r2SCAN predicts that Lu on Hf's site next to S on O's site in monoclinic HfO2 (space group P21/c) (charge +3, on the O site with 3 Hf at 2.04 to 2.14 Å, atom: S with 2 O at 1.58 to 1.61 Å, 3 Hf at 2.44 to 3.08 Å and 1 Lu at 2.79 Å, part of the defect) has a net Bader charge on S in the ground state of 1.14 e.
r2SCAN gives interstitial H next to interstitial H in zinc-blende ZnS (space group F-43m) (charge 0, atom: S with 4 Zn at 2.32 to 2.37 Å, 2.8 Å from the defect) a net Bader charge on S in the ground state of -0.93 e and a change in S Bader charge relative to the perfect crystal of 0.01 e.